Calculated properties

At the r2SCAN+rVV10, harmonic level, Sc2BiO (P4/nmm, #129) shows a lowest zone-center optical phonon frequency from r2SCAN (imaginary modes shown as negative) of 55 cm⁻¹, a max. phonon frequency at q = 0 (r2SCAN, without NAC) of 429 cm⁻¹, a r2SCAN frequency of the softest cell-doubling mode (imaginary shown as negative) of 32 cm⁻¹, a r2SCAN imaginary soft-mode frequency (most negative value, 0 if none) of 0 cm⁻¹, a maximum phonon wavenumber at the r2SCAN level of 430 cm⁻¹ and an average phonon frequency ⟨ω⟩ calculated with r2SCAN of 220 cm⁻¹.
According to r2SCAN+rVV10, CuAlSnS4 (P4122, #91) has a bulk elastic modulus of 91 GPa.
According to r2SCAN meta-GGA, a (101)-oriented surface of Ca12Ag5In (Immm, #71) (remark: perhaps lowered by a distortion) has a surface energy σ of 0.64 J/m^2.
At the HSE06 hybrid DFT level, YAg16Ga8Al7Te32 (I-4, #82) shows a calculated E_g of 1.66 eV.
According to r2SCAN meta-GGA, a (210)-oriented surface of Pd2Tl (Pnma, #62) has a work function φ of 4.42 eV.
According to r2SCAN+rVV10, Bi4InSe7 (C2/m, #12) has a magnetic moment per atom of 0.00 Bohr magnetons per atom.
According to r2SCAN+rVV10, In2BiP (I-42d, #122) has a density of 6.29 g/cm³, an E_coh of 3.01 eV/atom and a N(E_F) of 0.00 per eV per atom.
According to DFT (PBEsol), bismuth oxytelluride (Bi2O2Te) (I4/mmm, #139) has a magnetic moment per atom of 0.00 Bohr magnetons per atom.
At the r2SCAN+rVV10 level, Tm2GeI2 (R-3m) shows a shear modulus of elasticity of 19 GPa and a Young's modulus of elasticity of 46 GPa.
At the r2SCAN meta-GGA level, Gd3Pt (Pnma, #62) shows a density of 9.58 g/cm³, an energy relative to competing phases of 19 meV per atom, an E_coh of 5.13 eV/atom and a N(E_F) of 0.86 per eV per atom.
According to r2SCAN+rVV10, Ba2MgCl6 (P21/c, #14) has an energy of the self-trapped hole level above the valence band maximum of 2.51 eV, a self-trapping energy of the hole polaron of 0.88 eV and a hole polaron hopping barrier of 0.198 eV.
At the r2SCAN meta-GGA level, Zn3BeO4 (I-42m) shows a (001) surface energy (lowest-energy termination) of 1.834 J/m^2.